Ra2ScNbO6 in R-3m was studied in r²SCAN, where its mass density equals 7.79 g/cc and its energy of cohesion equals 6.36 eV atom⁻¹.

Within r²SCAN, Na2Ta3Se9 in Imm2 is found to have a mass density of 5.89 g/cc, an energy of cohesion of 4.38 eV atom⁻¹ and an electronic density of states at the Fermi level N(E_F) of 0.17 per eV per atom.

Within r²SCAN, Ni3Be in P4/mmm is found to have a mass density of 8.01 g/cc, an energy above the convex hull of competing phases of 18 meV per atom, an energy of cohesion of 4.65 eV atom⁻¹ and an electronic density of states at the Fermi level N(E_F) of 0.72 per eV per atom.

ScCo2Ge in Fm-3m was studied in r²SCAN, where its mass density equals 7.43 g/cc, its energy above the convex hull of competing phases equals 100 meV per atom, its energy of cohesion equals 4.75 eV atom⁻¹ and its electronic density of states at the Fermi level N(E_F) equals 0.23 per eV per atom.

Ti3Si in Pm-3n was studied in GGA-PBE, where its mass density equals 4.57 g/cc, its energy above the convex hull of competing phases equals 67 meV per atom, its energy of cohesion equals 5.55 eV atom⁻¹ and its electronic density of states at the Fermi level N(E_F) equals 1.56 per eV per atom.

In experiments on BaFeO3 (perovskite type), the density is 6.303 g/cm³ (X-ray cell volume). Within r²SCAN, BaFeO3 in R3m is found to have a mass density of 6.16 g/cc, an energy above the convex hull of competing phases of -78 meV per atom and an energy of cohesion of 5.31 eV atom⁻¹.

Measurements on UO2Cl2 (Pnma) find a density of 5.43 g/cm³. Within r2SCAN+rVV10, UO2Cl2 in Pnma is found to have a mass density of 5.47 g/cc, an energy above the convex hull of competing phases of -82 meV per atom and an energy of cohesion of 5.51 eV atom⁻¹.

Within r²SCAN, Ni5CuP in P4/mmm is found to have a mass density of 8.32 g/cc, an energy above the convex hull of competing phases of 61 meV per atom, an energy of cohesion of 4.55 eV atom⁻¹ and an electronic density of states at the Fermi level N(E_F) of 0.88 per eV per atom.

Measurements on Rb2O (Fm-3m) find a cohesive energy of 2.56 eV per atom (atomization enthalpy at 298 K, from measured heats, thermochemical cycle). Measurements on Rb2O (cubic, Fm-3m) find a density of 4 g/cm³ (298 K). Rb2O in Cmcm was studied in r²SCAN, where its mass density equals 4.18 g/cc, its energy above the convex hull of competing phases equals 115 meV per atom and its energy of cohesion equals 2.39 eV atom⁻¹.

Within r2SCAN+U, RbMoTeF5 in P-1 is found to have a mass density of 4.35 g/cc and an energy above the convex hull of competing phases of 140 meV per atom.

Li2MgHfO4 in I-4m2 was studied in r²SCAN, where its mass density equals 5.97 g/cc, its energy above the convex hull of competing phases equals 14 meV per atom and its energy of cohesion equals 5.82 eV atom⁻¹.

Within r²SCAN, Cu2FeCrS4 in P1 is found to have a mass density of 4.33 g/cc, an energy above the convex hull of competing phases of 43 meV per atom and an energy of cohesion of 4.09 eV atom⁻¹.

Within r2SCAN+rVV10, Hf2SnN4 in Fd-3m is found to have a mass density of 9.58 g/cc, an energy of cohesion of 6.44 eV atom⁻¹ and an electronic density of states at the Fermi level N(E_F) of 0.00 per eV per atom.

LiTaNb in Cmme was studied in r²SCAN, where its mass density equals 8.40 g/cc, its energy above the convex hull of competing phases equals 65 meV per atom, its energy of cohesion equals 5.26 eV atom⁻¹ and its electronic density of states at the Fermi level N(E_F) equals 0.96 per eV per atom.

MgAgAs-type HoPdSb was studied in GGA-PBE, where its mass density equals 9.17 g/cc and its energy above the convex hull of competing phases equals -157 meV per atom.

Na2TlGa in F-43m was studied in r²SCAN, where its mass density equals 5.80 g/cc, its energy above the convex hull of competing phases equals 56 meV per atom, its energy of cohesion equals 1.89 eV atom⁻¹ and its electronic density of states at the Fermi level N(E_F) equals 0.16 per eV per atom.

Experimentally, LaBr3 (P63/m) has a density of 5.057 g/cm³ (298 K) and a cohesive energy of 4.32 eV per atom (heats of formation). Within r²SCAN, hexagonal lanthanum tribromide in P6_3/m is found to have a mass density of 4.94 g/cc, an energy above the convex hull of competing phases of -254 meV per atom and an energy of cohesion of 4.28 eV atom⁻¹.

CuPN2 in I-42d was studied in GGA-PBE, where its mass density equals 5.20 g/cc, its energy above the convex hull of competing phases equals 70 meV per atom and its energy of cohesion equals 4.49 eV atom⁻¹.

As measured, Na2SnS3 (α (low-temperature), monoclinic, C2/c) has a density of 3.43 g/cm³ (calculated from X-ray cell). Within r²SCAN, Na2SnS3 in C2/m is found to have a mass density of 3.40 g/cc, an energy above the convex hull of competing phases of -41 meV per atom and an energy of cohesion of 3.41 eV atom⁻¹.

Within r2SCAN+rVV10, Sr2BC2N2(CN) in Cm is found to have a mass density of 3.11 g/cc, an energy above the convex hull of competing phases of 455 meV per atom and an energy of cohesion of 5.74 eV atom⁻¹.

Ni3Ta2S8 in Fmmm was studied in GGA-PBE, where its mass density equals 4.56 g/cc, its energy above the convex hull of competing phases equals 45 meV per atom and its energy of cohesion equals 4.94 eV atom⁻¹.

Ta2RuB2 in P4/mbm was studied in r²SCAN, where its mass density equals 13.68 g/cc, its energy above the convex hull of competing phases equals 38 meV per atom, its energy of cohesion equals 7.64 eV atom⁻¹ and its electronic density of states at the Fermi level N(E_F) equals 0.35 per eV per atom.

Sr3V2Re2O12 in P4mm was studied in r2SCAN+U, where its mass density equals 6.64 g/cc and its electronic density of states at the Fermi level N(E_F) equals 0.401 per eV per atom.

Within r²SCAN, KLaHf2S6 in P-31m is found to have a mass density of 3.99 g/cc, an energy above the convex hull of competing phases of 48 meV per atom and an energy of cohesion of 5.45 eV atom⁻¹.

In the lab, Cu3P (Cu3As type, hexagonal) shows a density of 7.15 g/cm³. Within r²SCAN, tricopper phosphide in P-3m1 is found to have a mass density of 7.39 g/cc, an energy above the convex hull of competing phases of 83 meV per atom, an energy of cohesion of 3.78 eV atom⁻¹ and an electronic density of states at the Fermi level N(E_F) of 0.13 per eV per atom.

Within r2SCAN+U, NaMn2FeO4 in I-42m is found to have a mass density of 3.97 g/cc and an energy above the convex hull of competing phases of 16 meV per atom.

Within GGA-PBE, KLi2Bi in Fm-3m is found to have a mass density of 4.32 g/cc, an energy above the convex hull of competing phases of 65 meV per atom and an energy of cohesion of 2.09 eV atom⁻¹.

Sr2As2O3Se2 in C2/c was studied in r²SCAN, where its mass density equals 4.56 g/cc, its energy above the convex hull of competing phases equals 43 meV per atom and its energy of cohesion equals 4.36 eV atom⁻¹.

Bi5As3Te3 in R3m was studied in r2SCAN+rVV10, where its mass density equals 8.22 g/cc, its energy above the convex hull of competing phases equals 29 meV per atom and its energy of cohesion equals 2.79 eV atom⁻¹.

Within r²SCAN, K2Zn3GaAs4 in C222 is found to have a mass density of 4.54 g/cc, an energy above the convex hull of competing phases of 32 meV per atom, an energy of cohesion of 2.51 eV atom⁻¹ and an electronic density of states at the Fermi level N(E_F) of 0.24 per eV per atom.

Zr5SnBi2 in C2/m was studied in GGA-PBE, where its mass density equals 8.73 g/cc, its energy of cohesion equals 5.32 eV atom⁻¹ and its electronic density of states at the Fermi level N(E_F) equals 0.70 per eV per atom.

Within GGA-PBE, Y2CoZn in Pmn2_1 is found to have a mass density of 5.78 g/cc, an energy above the convex hull of competing phases of 28 meV per atom, an energy of cohesion of 3.88 eV atom⁻¹ and an electronic density of states at the Fermi level N(E_F) of 0.82 per eV per atom.